{"compound": "V2Rh2Ge9", "space_group": "Imm2, orthorhombic", "system": "(071)-oriented surface", "method": "r²SCAN", "remark": "may be polar", "surface energy [J/m2]": 1.2}
{"compound": "ordered Mg0.2Cd0.8Cu", "space_group": "P4/m, tetragonal", "system": "(210)-oriented surface", "method": "r²SCAN", "surface energy [J/m2]": 1.1}
{"compound": "ordered In0.25Al0.75As", "space_group": "Pmn21, orthorhombic", "system": "(110)-oriented surface", "method": "r2SCAN+rVV10", "surface energy [J/m2]": 0.8}
{"compound": "Zn2Te7O16", "space_group": "C2, monoclinic", "system": "(10-1)-oriented surface", "method": "r²SCAN", "surface energy [J/m2]": 0.3}
{"compound": "Cd5GeAs2S4", "space_group": "P-4m2", "system": "(201) surface", "method": "r²SCAN", "surface energy [J/m2]": 0.5}
{"compound": "CaY4ReIr2AlH24", "space_group": "R3m", "system": "(10-14) surface", "method": "r²SCAN", "remark": "may be polar", "surface energy [J/m2]": 0.9}
{"compound": "Ge3Te5S", "space_group": "Cc, monoclinic", "system": "(021)-oriented surface", "method": "r²SCAN", "surface energy [J/m2]": 0.2}
{"compound": "Na2InAlSn4", "space_group": "P21, monoclinic", "system": "(011)-oriented surface", "method": "r²SCAN", "remark": "may be polar", "surface energy [J/m2]": 0.6}
{"compound": "SrTiO3", "space_group": "R3c, rhombohedral", "system": "(02-21)-oriented surface", "method": "r²SCAN", "surface energy [J/m2]": 1.2}
{"compound": "Mg2SnGeN4", "space_group": "Pmn21, orthorhombic", "system": "(110)-oriented surface", "method": "r²SCAN", "surface energy [J/m2]": 1.7}
{"compound": "BiCuOSe", "space_group": "P4/nmm, tetragonal", "system": "(102)-oriented surface", "method": "r²SCAN", "surface energy [J/m2]": 0.5}
{"compound": "GeSb3O6", "space_group": "P21, monoclinic", "system": "(010)-oriented surface", "method": "r2SCAN+rVV10", "remark": "perhaps lowered by a distortion", "surface energy [J/m2]": 0.3}
{"compound": "trirutile MgTa2O6", "system": "(110)-oriented surface", "method": "r2SCAN+rVV10", "surface energy [J/m2]": 1.3}
{"compound": "La2Si2N4S", "space_group": "P21, monoclinic", "system": "(101)-oriented surface", "method": "GGA-PBEsol", "surface energy [J/m2]": 1.2}
{"compound": "Cs3KGe", "space_group": "I-43m, cubic", "system": "(411)-oriented surface", "method": "r²SCAN", "surface energy [J/m2]": 0.1}
{"compound": "GdFeNi4", "space_group": "P6/mmm, hexagonal", "system": "(20-21)-oriented surface", "method": "r²SCAN", "surface energy [J/m2]": 2.1}
{"compound": "4H-AlN", "space_group": "P63mc", "system": "(10-10) surface", "method": "r2SCAN+rVV10", "surface energy [J/m2]": 3.0}
{"compound": "HgCd3In2As2S4", "space_group": "P1, triclinic", "system": "(110)-oriented surface", "method": "r²SCAN", "surface energy [J/m2]": 0.3}
{"compound": "Cs2KCrF6", "space_group": "Fm-3m", "system": "(110) surface", "method": "r²SCAN", "surface energy [J/m2]": 0.4}
{"compound": "Ca4YAsS4", "space_group": "Immm, orthorhombic", "system": "(130)-oriented surface", "method": "r2SCAN+rVV10", "surface energy [J/m2]": 0.8}
{"compound": "Cr2N", "space_group": "P21/c", "system": "(11-1) surface", "method": "r²SCAN", "surface energy [J/m2]": 1.6}
{"compound": "Sc2FeCu", "space_group": "Fm-3m, cubic", "system": "(110)-oriented surface", "method": "r²SCAN", "surface energy [J/m2]": 1.4}
{"compound": "CdBe5Se6", "space_group": "P21", "system": "(201) surface", "method": "r²SCAN", "surface energy [J/m2]": 0.4}
{"compound": "Hg9Sc2Ge4F24", "space_group": "P-1, triclinic", "system": "(001)-oriented surface", "method": "r2SCAN+D4", "surface energy [J/m2]": 0.3}
{"compound": "Ca2ReC2", "space_group": "Pnma", "system": "(011) surface", "method": "r²SCAN", "surface energy [J/m2]": 1.0}
{"compound": "TaW2B", "space_group": "Cmcm, orthorhombic", "system": "(151)-oriented surface", "method": "GGA-PBEsol", "surface energy [J/m2]": 3.9}
{"compound": "Y2MgAu6", "space_group": "I4/mmm", "system": "(110) surface", "method": "r²SCAN", "surface energy [J/m2]": 0.9}
{"compound": "Ti5RhSb3", "space_group": "P63/mcm", "system": "(11-20) surface", "method": "GGA-PBEsol", "surface energy [J/m2]": 1.4}
{"compound": "BaSnIr2O6", "space_group": "R-3, rhombohedral", "system": "(0001)-oriented surface", "method": "r²SCAN", "surface energy [J/m2]": 0.8}
{"compound": "CS2", "space_group": "Cmce", "system": "(201) surface", "method": "r2SCAN+rVV10", "surface energy [J/m2]": 0.1}
{"compound": "MgHfTaN3", "space_group": "P-6m2, hexagonal", "system": "(0001)-oriented surface", "method": "r²SCAN", "surface energy [J/m2]": 1.9}
{"compound": "NbMoSi4", "space_group": "P4/mmm, tetragonal", "system": "(103)-oriented surface", "method": "r²SCAN", "surface energy [J/m2]": 2.1}